First-principles data

r²SCAN run on Ca2LaNbO6 (space group R3), at 4 GPa finished: unit-cell parameter a = 5.731 Å, length of lattice vector c = 14.70 Å, calculated density = 4.859 g/cm3, mean nearest-neighbour (NN) spacing = 2.085 Å, shortest bond length from O to its first coordination sphere = 1.946 Å, distance from O to its farthest first-shell neighbor = 2.373 Å